RPBE ΔSCF on r2SCAN+rVV10 geometries gives a surface Ta atom (bonded to 10 Ta, and to B and Cl of the adsorbate; 0.1 Å above the adsorbate-free surface's top heavy atom; Ta-Ta 2.77 to 3.38 Å, Ta-adsorbate B 2.59 Å, Ta-adsorbate Cl 2.66 Å) beside reacted BCl3 (split into BCl (on Ta) and 2 × Cl (on Ta)) on bare Ta(110) (coverage 0.81 per nm²) (remark: its lab check passed, but had no case like this; other products may be lower) a core-level Ta 4f7/2 binding energy (from the Fermi level, calibrated to one measured line) of 22.10 eV and a core-level Ta 4f7/2 binding-energy shift (relative to the substrate's own line) of 0.54 eV.